Computed values

Compound, Space group, Case, Theory, Result
ZnHgAsI, "Pmma, #51", (001) face, r2SCAN+rVV10, surface energy γ 0.2 J/m2
Nb₈Mn₃O₁₆, "P1̄, #2", -, DFT (r2SCAN), modulus of rigidity (G) 56 GPa; Young's modulus of elasticity 147 GPa
Nb₁₈N₁₉, "C2, #5", -, DFT (r2SCAN), volume per atom 11 Å^3/atom
Rb₂SiBr₄, "P2₁/m, #11", -, DFT (r2SCAN), magnetization M 0.0 Bohr magnetons per atom
Th₂CaSb₃, "Immm, #71", -, DFT (r2SCAN), ρ 7.39 g/cc; energy relative to competing phases 0 meV/atom; E_coh 4.79 eV atom⁻¹; density of states at the Fermi level 0.40 per eV per atom
Ni₆GeSi₂, "P6̄2m, #189", "(0001) face, no spin", DFT (r2SCAN), surface energy γ 1.8 J/m2
Nb4ZnC2, P63/mmc, -, DFT (r2SCAN), volume per atom 14 Å^3/atom
SrN2, I4/mmm, -, DFT (r2SCAN), modulus of rigidity (G) 38 GPa; Young's modulus of elasticity 98 GPa
AlBeCdAgS₄, "Pc, #7", -, r2SCAN+rVV10, ρ 4.01 g/cc; energy relative to competing phases 13 meV/atom; E_coh 4.00 eV atom⁻¹
Hf₈Ba₇CsN₁₆, "Amm2, #38", "point defect Vac_N⁰, N-rich", DFT (r2SCAN), E_f 0.3 eV
HfAgF₇, "P2₁, #4", -, hybrid DFT (HSE06), computed min. direct gap 2.41 eV; computed band gap including spin-orbit coupling 2.40 eV
NdTaO4, P2/c, -, DFT (PBEsol), ρ 8.25 g/cc